Computed values

ωB97X-D3(BJ) gives the product complex of the gas-phase silylation Sc(acac)3 + SiH4 → Sc(SiH3)(acac)2 + Hacac (singlet; Hacac: acetylacetone (enol), acac: acetylacetonate) a ΔS(298 K, 1 bar) relative to separated reactants of -124.1 J/(mol K) and a net charge of the first reactant fragment from Hirshfeld population analysis of 0.23 e.
r²SCAN+rVV10 predicts that a vacuum-separated Hf0.5Zr0.5O2 (111) slab containing 6 cation layers and constructed from the monoclinic structure (space group P21/c) (Hf and Zr in alternate planes, bare, doped with 1 Ge for Hf per 49 Å² cell, dopants in the outermost cation layer) (remark: not checked against measurements; includes a lasting rearrangement of the host) has an energy of solution of germanium from rutile GeO2, forming monoclinic HfO2 of 0.220 eV per Ge and a doping-induced change in the vacuum level difference (dopant-side surface minus opposite surface) of 0.39 eV.
DD-RSH-CAM predicts that potassium on the tantalum site in anosovite-type Ta3N5 (Wyckoff position 8f, coordinated by 6 N at 2.09 Å on average) (remark: a charge may not be stable) has a FWHM at 300 K of the luminescence from electron capture by a centre of charge +3 of 0.56 eV.
harmonic transition-state theory on RPBE//rev-vdW-DF2 gives the reaction HfH(cyclo[CCHCHCHCH])(NH)Cl* → HfH(cyclo[CCHCHCHCH])(NH)* + Cl* on Hf/N-terminated HfN(100) a log₁₀ of the forward rate constant k_f (s⁻¹) at 200 °C of 11.0, a log₁₀ of the forward rate constant k_f (s⁻¹) at 300 °C of 11.2, a log₁₀ of the forward rate constant k_f (s⁻¹) at 400 °C of 11.3 and a 300 °C reverse rate constant per site at unit coverages, log10(k/s⁻¹) of 7.0.
CCSD(T)//ωB97X-D3(BJ) gives the gas-phase ion-pair formation e⁻ + SiCpCl3 → SiCpCl2⁺ + Cl⁻ + e⁻ (remark: not checked against measurements) a minimum energy thermochemically required for the reaction at 0 K of 7.75 eV.
r²SCAN+rVV10 predicts that O3 adsorbate on α-quartz SiO2(0001) with 9.7 F atoms nm⁻² (associative (non-dissociative) adsorption at 0.70 nm⁻²) has a closest nonbonded contact between adsorbate O and surface Si of 3.13 Å and a largest change in O-O bond length on adsorption of -0.004 Å.
r²SCAN on HSE06 geometries predicts that Mn on Ga's site next to Sc on Ga's site in wurtzite GaN (P63mc) (charge 0, spin 2, about Cs symmetry, nucleus: N with 3 Ga at 1.95 Å and 1 Mn at 2.04 Å, 2.04 Å from the atom with the most spin) (remark: in a test radical the isotropic part was over 25% off the all-electron value) has an a_iso(¹⁴N) of 5.18 MHz and a dipolar hyperfine coupling T of ¹⁴N (A∥ = A_iso + 2T) of 0.77 MHz.
HSE06 ΔSCF on r²SCAN geometries gives an In atom (neighbours O at 2.07, 2.09, 2.15, 2.20 and 2.23 Å; nearest metal Ga at 3.18 Å) in amorphous indium gallium oxide with an atomic In:Ga ratio of 1:2 (no defects, quench #4) (remark: not checked against measurements; a learned potential made the glass) an In 3d chemical shift in binding energy, referenced to the average of all In sites in the defect-free film of 0.01 eV.
ωB97M-V//ωB97X-D3(BJ) gives gaseous Ni(OH)(iPr-amd) (name: (N,N'-diisopropylacetamidinato)(hydroxo)nickel) (remark: a ground state's spin is unsure) a change in cation energy upon geometry optimization from the neutral structure of -0.24 eV.
DFT (PBEsol) predicts that Ru substituting for Si at the (101) twin boundary in MnP-type NiSi (one solute atom per 1.01 nm²) (remark: not checked against measurements; may depend strongly on the coverage; the fracture surfaces are metastable) has a free-surface minus interface segregation energy per solute atom (Rice-Wang, negative = embrittling), with the most stable site on either fracture surface of -0.94 eV.
PBEsol ΔSCF on r²SCAN+rVV10 geometries gives a C atom (in CH3O; bonded to 3 H and O) of the adsorbed product of the step MeOH → OMe* + H* (MeOH dissociates at a bond to H) on p(2×1)-O/W(110) (0.5 ML, threefold hollow) (at a coverage of 0.88/nm²) (remark: its lab check passed, but had no case like this; the product may have lower forms) an E_B(C 1s) (E_F = 0, calibrated to one experimental line) of 286.03 eV.
HSE06 (relaxed in HSE06) gives F on O's site in amorphous In-Ga oxide (In:Ga = 3:1) (mean over sites) (remark: a learned potential made the glass; not checked against measurements; the sites that gave a value needn't be typical; some of the neutral vacancies are shallow in r2SCAN, and may ionise in a larger cell) a Fermi level, counted upwards from the conduction band minimum, at which the ion takes two electrons and parts into a neutral O vacancy and a distant ion (charge +1) of 0.91 eV.